Task: estimate the r2SCAN result for AlSc$_{2}$Y(110) surface (P4mm) (thickness t = 9.4 Å).
Answer: electronic density of states near the Fermi level (within about 0.2 eV) 1.154 states/eV per atom

Q: What does LDA give for Ni$_{3}$PdPt (C2/m)?
A: The electronic density of states near the Fermi level (within about 0.4 eV) is 1.580 states/eV per atom, the spin polarization near the Fermi level is -51.06 % and the maximum site-projected spin moment is 0.755 μB.

Task: estimate the optPBE-vdW result for AlPtSc(001) surface (Pnma) (thickness t = 3.8 Å) (remark: doubtful: it includes the strain energy of another functional's geometry).
Answer: surface energy γ 1.6 J/m2

Q: What does BEEF-vdW give for a thin (0001)-oriented layer of Ni$_{3}$Ta (thickness ≈ 13 Å, Co substituted for the outermost Ni)?
A: The total magnetic moment per atom is 0.1 μB per atom.

Task: estimate the SG4 result for InPd$_{7}$(100) surface (I4/mmm) (thickness t = 9.8 Å).
Answer: workfunction 4.8 eV

Task: estimate the HISS result for a thin (110)-oriented layer of Ni$_{3}$Sc$_{2}$Y (thickness ≈ 9 Å, Hf substituted for the outermost Sc).
Answer: workfunction 3.4 eV

Task: estimate the r2SCAN+D3(BJ)-ATM result for a S$_{N}$ center (site 2 of 2) in Zn$_{3}$N$_{2}$ (Ia$\bar{3}$) (1 out of 16) (remark: doubtful).
Answer: substitutional energy -0.2 eV

Task: estimate the HSE03 result for the (100) surface of Cs2SCl4Br2 (I4/mmm) (11.1 Å film).
Answer: calculated bandgap 2.8 eV

Q: What does HSE06 give for Sc$_{3}$S$_{2}$(11$\bar{2}$0) surface (R$\bar{3}$m) (thickness t = 3.6 Å)?
A: The electronic density of states near the Fermi level (within about 0.2 eV) is 0.915 states/eV per atom.

Q: What does PBEsol give for ZnAuMg$_{2}$Ba(100) surface (I4mm) (thickness t = 9.0 Å)?
A: The surface energy γ is 0.7 J/m2.

Q: What does HSEsol give for a Cu$_{Co}$ center in Zn$_{4}$CoZr (Pmma) (12.5% Cu doping)?
A: The electronic density of states near the Fermi level (within about 0.4 eV) is 0.344 states/eV per atom.

Task: estimate the r2SCAN+rVV10 result for Na₃CoO₂ (P4₂/mnm, no. 136).
Answer: maximum site-projected spin moment 1.754 μB

Task: estimate the r2SCAN result for PdSnF6 (R-3).
Answer: electronic density of states near the Fermi level (within about 0.4 eV) 0.612 states/eV per atom

Q: What does LC-ωPBE give for an Au$_{Mg}$ center in ZnMgSi$_{2}$P$_{4}$ (I$\bar{4}$) (1 out of 5) (remark: doubtful)?
A: The calculated max. energy gap near E$_{F}$ is 4.501 eV.

Q: What does LDA give for Sc$_{4}$ZnMgSe$_{8}$ (F$\bar{4}$3m)?
A: The direction-averaged hole mass m$_{h}$ (harmonic mean) is 0.325 m_0.

Q: What does PET-OMat-S (machine-learned potential) give for a Si$_{Ge}$ center in RuTiGe (Pnma) (1 out of 8)?
A: The substitutional energy is -0.7 eV.

Task: estimate the r2SCAN result for a Pb$_{Al}$ center (site 1 of 2) in Al$_{2}$In$_{4}$P$_{5}$As (Pmm2) (1 out of 4) (remark: doubtful).
Answer: cell spin magnetic moment 0.500 μB and maximum site-projected spin moment 0.056 μB

Task: estimate the r2SCAN+rVV10 result for CoNb$_{3}$Hf$_{3}$Sb$_{2}$ (P$\bar{6}$2m).
Answer: electronic density of states near the Fermi level (within about 0.4 eV) 0.503 states/eV per atom

Task: estimate the PBEsol result for a (110) film of SrCa4Mg (about 8 Å thick (on the ordered crystal's own axes)).
Answer: electronic density of states near the Fermi level (within about 0.2 eV) 1.260 states/eV per atom

Task: estimate the r2SCAN result for a Ti$_{V}^{0}$ center in a sheet of V$_{2}$TiSe$_{6}$ (27-atom supercell, referenced to the pure elements).
Answer: ΔE$_{f}$ -1.3 eV

Task: estimate the PBEsol result for HgZnMg$_{2}$Se$_{2}$Te$_{2}$ (Amm2) (remark: doubtful).
Answer: mean electronic dielectric constant ε$_{∞}$ 7.885 and directionally averaged long-wavelength refractive index 2.808

Q: What does mBEEF give for a Zr$_{Sc}$ center (11-fold site) in RuSc$_{6}$P$_{2}$ (P31m) (1 out of 18)?
A: The electronic density of states near the Fermi level (within about 0.4 eV) is 0.870 states/eV per atom.

Q: What does optB88-vdW give for Rh$_{8}$Mo (I4/mmm) (remark: doubtful: it includes the strain energy of another functional's geometry)?
A: The ΔE$_{f}$ is -0.1 eV/atom.

Task: estimate the r2SCAN result for the (11-20) surface of CsAgTeCl6 (P312) (3.5 Å film).
Answer: calculated min. direct gap 0.265 eV